{"formula": "cobalt digermanide (CoGe₂)", "sg": "C2/m", "xc": "DFT-PBEsol", "density [g/cm^3]": 8.032, "average distance from each atom to its closest neighbor [angstrom]": 2.391, "a [angstrom]": 8.370, "b lattice parameter [angstrom]": 3.338, "cell length c [angstrom]": 7.006, "β (conventional cell) [deg]": 120.4, "measured": "CoGe2 (face-centered orthorhombic): density 7.5 g/cm³"}
{"formula": "BaSrIn₂P₂", "sg": "P3̄m1", "xc": "DFT-r2SCAN", "density [g/cm^3]": 4.854, "average distance from each atom to its closest neighbor [angstrom]": 2.924, "a [angstrom]": 4.292, "cell length c [angstrom]": 11.08, "mean bond length between the In site and its 3 nearest neighbours [angstrom]": 2.724}
{"formula": "RuRhPtAl", "sg": "F4̄3m", "xc": "DFT-PBEsol", "density [g/cm^3]": 12.58, "average distance from each atom to its closest neighbor [angstrom]": 2.634, "a [angstrom]": 6.082, "mean bond length between the Rh site and its 8 nearest neighbours [angstrom]": 2.634}
{"formula": "cuprous aluminum tetrabromide (CuAlBr₄)", "sg": "I4̄", "xc": "DFT-HSE06", "density [g/cm^3]": 3.546, "a [angstrom]": 6.040}
{"formula": "TaC", "sg": "P63/mmc", "xc": "DFT-r2SCAN", "density [g/cm^3]": 12.24, "average distance from each atom to its closest neighbor [angstrom]": 2.141, "a [angstrom]": 3.708, "cell length c [angstrom]": 4.397, "mean bond length between the C site and its 4 nearest neighbours [angstrom]": 2.155, "measured": "TaC (fcc, Fm-3m): density 14.5 g/cm³"}
{"formula": "B1 cadmium monoxide", "case": "+1% equibiaxial strain in (110)", "xc": "DFT-r2SCAN", "density [g/cm^3]": 8.104, "average distance from each atom to its closest neighbor [angstrom]": 2.353, "smallest first-neighbour distance of oxygen [angstrom]": 2.353, "longest O bond length in the first coordination shell [angstrom]": 2.377, "out-of-plane strain normal to (110) [%]": -1.005, "measured": "unstrained CdO (cubic, Fm-3m): density 8150 kg/m³, or 8.15 g/cm³ (298 K)"}
{"formula": "Sn₂ZrSe₄Te₂", "sg": "P3̄m1", "xc": "r2SCAN+D3(BJ)", "density [g/cm^3]": 5.907, "average distance from each atom to its closest neighbor [angstrom]": 2.766, "a [angstrom]": 3.898, "cell length c [angstrom]": 19.22, "mean bond length between the Sn site and its 6 nearest neighbours [angstrom]": 2.821}
{"formula": "C6H4Te4", "sg": "P21/c", "xc": "HSE06+D3", "density [g/cm^3]": 3.664, "average distance from each atom to its closest neighbor [angstrom]": 1.405, "a [angstrom]": 14.57, "b lattice parameter [angstrom]": 4.544, "cell length c [angstrom]": 20.05, "β (conventional cell) [deg]": 126.8}
{"formula": "dicalcium ruthenate (Ca₂RuO₄)", "sg": "I4/mmm", "xc": "DFT-r2SCAN", "density [g/cm^3]": 4.652, "average distance from each atom to its closest neighbor [angstrom]": 2.034, "a [angstrom]": 3.789, "cell length c [angstrom]": 12.20, "mean bond length between the Ru site and its 6 nearest neighbours [angstrom]": 1.948}
{"formula": "YbZnSbF", "sg": "P4/nmm", "xc": "DFT-PBEsol", "density [g/cm^3]": 8.526, "average distance from each atom to its closest neighbor [angstrom]": 2.494, "a [angstrom]": 4.086, "cell length c [angstrom]": 8.847, "mean bond length between the Yb site and its 4 nearest neighbours [angstrom]": 2.304}
{"formula": "Ni₃GeS₄", "sg": "Pc", "xc": "DFT-r2SCAN", "density [g/cm^3]": 4.801, "average distance from each atom to its closest neighbor [angstrom]": 2.158, "a [angstrom]": 6.222, "b lattice parameter [angstrom]": 7.302, "cell length c [angstrom]": 6.128, "β (conventional cell) [deg]": 110.5}
{"formula": "cubic perovskite LaScO3", "sg": "Pm-3m", "xc": "DFT-PBEsol", "density [g/cm^3]": 5.888, "average distance from each atom to its closest neighbor [angstrom]": 2.181, "a [angstrom]": 4.029, "mean bond length between the Sc site and its 6 nearest neighbours [angstrom]": 2.014, "measured": "LaScO3 (perovskite, Pnma): density 5.786 g/cm³ (from unit-cell volume)"}
{"formula": "W₃TaS₂Se₄Te₂", "sg": "P3m1", "case": "P3m1 site ordering, fraction of unlike pairs = 4%", "xc": "r2SCAN+D3(BJ)", "density [g/cm^3]": 8.877, "average distance from each atom to its closest neighbor [angstrom]": 2.552, "a [angstrom]": 3.357, "cell length c [angstrom]": 52.43}
{"formula": "LuGa₃", "sg": "Pm3̄m", "xc": "DFT-PBEsol", "density [g/cm^3]": 9.031, "average distance from each atom to its closest neighbor [angstrom]": 2.923, "a [angstrom]": 4.134, "mean bond length between the Lu site and its 12 nearest neighbours [angstrom]": 2.923, "measured": "a = 4.19 Å (Cu3Au type)"}
{"formula": "VSn2SSe5", "sg": "P3m1", "xc": "rev-vdW-DF2", "density [g/cm^3]": 5.588, "average distance from each atom to its closest neighbor [angstrom]": 2.636, "a [angstrom]": 3.717, "cell length c [angstrom]": 17.77, "mean bond length between the V site and its 6 nearest neighbours [angstrom]": 2.562}
{"formula": "TaRhAu", "sg": "I4mm", "xc": "DFT-r2SCAN", "density [g/cm^3]": 16.29, "average distance from each atom to its closest neighbor [angstrom]": 2.710, "a [angstrom]": 3.367, "cell length c [angstrom]": 8.649, "mean bond length between the Ta site and its 14 nearest neighbours [angstrom]": 2.957}
{"formula": "Fr₂Cu₂Br₃Cl₃", "sg": "R3̄m", "xc": "DFT-r2SCAN", "density [g/cm^3]": 5.694, "average distance from each atom to its closest neighbor [angstrom]": 2.758, "a [angstrom]": 7.227, "cell length c [angstrom]": 17.78, "mean bond length between the Cu site and its 6 nearest neighbours [angstrom]": 2.561}
{"formula": "rock-salt zinc(II) sulfide", "sg": "Fm3̄m", "case": "-1.6% equibiaxial strain in (001)", "xc": "DFT-r2SCAN", "density [g/cm^3]": 5.071, "average distance from each atom to its closest neighbor [angstrom]": 2.491, "smallest first-neighbour distance of zinc [angstrom]": 2.491, "longest Zn bond length in the first coordination shell [angstrom]": 2.571, "out-of-plane strain normal to (001) [%]": 1.531, "measured": "unstrained ZnS (phase not stated): density 4.08 g/cm³ (CVD material)"}
{"formula": "Ag₂Sc₂Te₃Se", "sg": "Pc", "xc": "DFT-HSE06", "density [g/cm^3]": 4.878, "average distance from each atom to its closest neighbor [angstrom]": 2.691, "a [angstrom]": 7.392, "b lattice parameter [angstrom]": 7.840, "cell length c [angstrom]": 11.62, "β (conventional cell) [deg]": 129.1}
{"formula": "Pb₃HgS₃Se", "sg": "R3m", "xc": "DFT-r2SCAN", "density [g/cm^3]": 8.032, "average distance from each atom to its closest neighbor [angstrom]": 2.927, "a [angstrom]": 4.196, "cell length c [angstrom]": 40.58, "mean bond length between the Hg site and its 6 nearest neighbours [angstrom]": 2.832}
{"formula": "BeZnSe₂", "sg": "Cc", "xc": "DFT-HSE06", "density [g/cm^3]": 4.851, "average distance from each atom to its closest neighbor [angstrom]": 2.285, "a [angstrom]": 13.25, "b lattice parameter [angstrom]": 7.691, "cell length c [angstrom]": 6.612, "β (conventional cell) [deg]": 109.2}
{"formula": "Mg₂BiI", "sg": "P4/mmm", "xc": "DFT-PBEsol", "density [g/cm^3]": 5.677, "average distance from each atom to its closest neighbor [angstrom]": 2.993, "a [angstrom]": 4.335, "cell length c [angstrom]": 5.986, "mean bond length between the Mg site and its 6 nearest neighbours [angstrom]": 3.041}
{"formula": "Fe5MnSi2", "sg": "P-4m2", "xc": "DFT-PBEsol", "density [g/cm^3]": 7.684, "average distance from each atom to its closest neighbor [angstrom]": 2.389, "a [angstrom]": 3.907, "cell length c [angstrom]": 5.526, "mean bond length between the Mn site and its 8 nearest neighbours [angstrom]": 2.398}
{"formula": "Mg₂ZnCdO₄", "sg": "P1", "case": "P1-type ordering", "xc": "DFT-r2SCAN", "density [g/cm^3]": 5.785, "average distance from each atom to its closest neighbor [angstrom]": 2.113, "a [angstrom]": 5.354, "b lattice parameter [angstrom]": 6.132, "cell length c [angstrom]": 6.192}